According to PBEsol, neutral Vac_Sr in strontium hafnate (space group R-3c) (calculated in a cell of 30 atoms) has a total magnetic moment per cell of 1.998 μ_B. At the BEEF-vdW level, neutral Vac_O in molybdenum oxytrichloride (space group C2) (calculated in a cell of 30 atoms) shows a total magnetic moment per cell of 8 μ_B and a largest local spin magnetic moment μ_spin of 1.688 μ_B. At the LDA level, Fe_Cu in wurtzite-stannite HgCu2SiSe4 (1 out of 8) (remark: doubtful: the moment doesn't fit the electron count, so bands are partly filled on this k-mesh) shows a total magnetic moment per cell of 3.135 μ_B and a largest local spin magnetic moment μ_spin of 2.721 μ_B. At the PBEsol level, F_O (4-fold site) in yttrium zirconate (space group C2/m) (1 out of 21) shows a total magnetic moment per cell of 1 μ_B and a largest local spin magnetic moment μ_spin of 0.158 μ_B. According to r2SCAN+rVV10, Mg_Mn in NiMnF6 (space group R-3) (1 out of 4) has a total magnetic moment per cell of 19 μ_B and a largest local spin magnetic moment μ_spin of 2.637 μ_B. At the PBEsol level, Sb_Ni in gamma-nickel (1 out of 27) (remark: doubtful) shows a total magnetic moment per cell of 13.45 μ_B. According to r2SCAN, H4Mn2P2SO9 (space group P1) (middle pair) (remark: not the ground state) has a total magnetic moment per cell of 16 μ_B and a largest local spin magnetic moment μ_spin of 3.729 μ_B. At the SCAN+rVV10 level, Si_P (site 4 of 5) in Al2In4NP5 (space group Pm) (1 out of 10) (remark: doubtful: the moment doesn't fit the electron count, so bands are partly filled on this k-mesh) shows a total magnetic moment per cell of 0.704 μ_B and a largest local spin magnetic moment μ_spin of 0.126 μ_B. At the PBEsol level, Ge_O in rock-salt barium oxide (1 out of 27) shows a total magnetic moment per cell of 2 μ_B and a largest local spin magnetic moment μ_spin of 0.941 μ_B. According to AM05, Ba_Rb in RbICl (space group P-1) (1 out of 10) has a total magnetic moment per cell of 1 μ_B and a largest local spin magnetic moment μ_spin of 0.280 μ_B. According to BEEF-vdW, Al substituting for V in MgV2P2O10 (space group C2/m) (1 in 6) has a total magnetic moment per cell of 4 μ_B and a largest local spin magnetic moment μ_spin of 0.981 μ_B. According to r2SCAN+D3(BJ)-ATM, Sb substituting for Zn in Sr2ZnSi2O7 (space group P-421m) (1 in 4) has a total magnetic moment per cell of 1 μ_B and a largest local spin magnetic moment μ_spin of 0.188 μ_B. At the optB88-vdW level, Ir_Fe in AlFe2Mn (space group I4/mmm) (1 out of 16) (remark: doubtful) shows a total magnetic moment per cell of 0.002 μ_B and a largest local spin magnetic moment μ_spin of 2.198 μ_B. According to r2SCAN+D3(BJ)-ATM, Sn_As in Ga3PAsSb (space group P-4m2) (1 out of 4) (remark: doubtful) has a total magnetic moment per cell of 0.060 μ_B and a largest local spin magnetic moment μ_spin of 0.009 μ_B. According to HSE12, Mo substituting for Sn in alpha-SnO (space group P4/nmm) (1 in 16) has a total magnetic moment per cell of 4 μ_B. According to r2SCAN+rVV10, Ga_Pb in PbFrF3 (space group R3c) (1 out of 6) has a total magnetic moment per cell of 1 μ_B and a largest local spin magnetic moment μ_spin of 0.385 μ_B. At the HSE06 level, a neutral Se vacancy (3-fold site) in PdV2S2Se4 (space group C2/m) (27-atom cell) shows a total magnetic moment per cell of 3 μ_B and a largest local spin magnetic moment μ_spin of 1.338 μ_B. According to r2SCAN, Ge substituting for Al in a sheet of MgAl2Se4 (1 in 8) (remark: doubtful: the moment doesn't fit the electron count, so bands are partly filled on this k-mesh) has a total magnetic moment per cell of 0.556 μ_B and a largest local spin magnetic moment μ_spin of 0.114 μ_B. According to PBEsol, Mn substituting for V in MgVO3 (space group Cmcm) (1 in 8) has a total magnetic moment per cell of 10 μ_B and a largest local spin magnetic moment μ_spin of 2.958 μ_B. At the r2SCAN level, Fe substituting for Se (site 1 of 2) in beta-SeO2 (space group Pmc21) (6.25% Fe) shows a total magnetic moment per cell of 4 μ_B and a largest local spin magnetic moment μ_spin of 2.940 μ_B. According to r2SCAN, Mn substituting for Si in orthorhombic BeSiN2 (space group Pna21) (1 in 8) (remark: doubtful: the cell isn't fully relaxed) has a total magnetic moment per cell of 3 μ_B and a largest local spin magnetic moment μ_spin of 2.516 μ_B. At the PBEsol+SOC level, neutral Vac_Co in CoCNO2H5Cl2 (space group C2/c) (calculated in a cell of 48 atoms) shows a total magnetic moment per cell of 10.94 μ_B, a largest local spin magnetic moment μ_spin of 2.719 μ_B and a largest orbital moment magnitude on any atom of 0.423 μ_B. At the PBEsol level, Co_Ni in wolframite-type nickel molybdate (1 out of 4) (remark: not the ground state) shows a total magnetic moment per cell of 9 μ_B and a largest local spin magnetic moment μ_spin of 2.456 μ_B. At the rVV10 level, N substituting for S (site 4 of 6) in ZrSn4S6Se4 (space group P3m1) (1 in 18) shows a total magnetic moment per cell of 1 μ_B and a largest local spin magnetic moment μ_spin of 0.655 μ_B.